- Cs4RbCuSb2 (R-3m): r2SCAN+rVV10 energy of formation -0.48 eV/atom
- C15H12FN3O2 (P-1): r2SCAN+rVV10 volume 9.7 Å³/atom
- TiBa4P4 (P42/nmc, no. 137): r2SCAN meta-GGA r2SCAN gap without the coupling 0.96 eV
- BaV2P4O14 (C2/c, no. 15): r2SCAN+U mean Bader charge (Ba) 1.71 e, mean Bader charge (V) 2.09 e, mean Bader charge (P) 3.88 e, mean Bader charge (O) -1.53 e
- PtNi8V2 (C2/m, no. 12): r2SCAN meta-GGA net spin moment (with spin-orbit coupling) 2.44 μB per formula unit
- Cu2ScYAs4 (P4mm, no. 99): r2SCAN meta-GGA field gradient Vzz (Y) 1.84 ×10²¹ V/m², field gradient's asymmetry (Y) 0.00, field gradient Vzz (Sc) 0.28 ×10²¹ V/m², field gradient's asymmetry (Sc) 0.00, quadrupole coupling size (Sc) 1.48 MHz, highest NQR line (Sc) 0.316 MHz
- Ga4HgSb4Te (R3m, no. 160): r2SCAN+rVV10 distance to the next valence band 0.00 eV
- PuAgCs2Br6 (Fm-3m, no. 225): r2SCAN+rVV10 net moment 0.00 μB/atom